Within rev-vdW-DF2, ZrSSe in P3m1 is found to have a G$_{VRH}$ of 25.61 GPa, a Young's modulus (Voigt–Reuss–Hill average) of 62.55 GPa, an elastic stiffness coefficient c$_{11}$ of 126.0 GPa, an elastic stiffness coefficient c$_{12}$ of 26.18 GPa, an elastic stiffness coefficient c$_{13}$ of 10.24 GPa and an elastic stiffness coefficient c$_{33}$ of 42.15 GPa. Within DFT (r2SCAN), Zn$_{3}$Hg$_{2}$CdS$_{6}$ in No. 8 is found to have a crystallographic density D$_{x}$ of 5.534 g cm⁻³, a mean nearest-neighbour distance of 2.386 angstrom, a cell length a of 6.878 angstrom, a lattice constant b of 11.92 angstrom, a length of lattice vector c of 6.990 angstrom and a conventional-cell β of 109.1 degrees. Within DFT (r2SCAN), cubic CsGeBr3 in Pm-3m is found to have a heat of formation of -1.34 eV/atom. A 2D slab of ordered GaTe$_{0.5}$Se$_{0.5}$ (two monolayers stacked with a 180° twist, selenium above gallium) was studied in PBE+D3, where its theoretical E$_{gap}$ equals 1.04 eV. AlNb$_{2}$C MAX phase was studied in PET-OMat-S (machine-learned potential), where its heat of formation equals -0.53 eV/atom. Within DFT-PBEsol, vacancy-ordered double perovskite cesium hexachlorostannate in No. 225 is found to have a heat of formation of -1.61 eV/atom. 2H-gallium antimonide was studied in DFT-PBEsol, where its volume equals 28.5 A^3/atom. Within DFT-PBEsol, SnPtS2SeTe in Pm (1 + 1 superlattice) is found to have a crystallographic density D$_{x}$ of 7.175 g cm⁻³, a mean nearest-neighbour distance of 2.499 angstrom, a cell length a of 5.475 angstrom, a lattice constant b of 3.800 angstrom, a length of lattice vector c of 6.502 angstrom and a conventional-cell β of 90.21 degrees.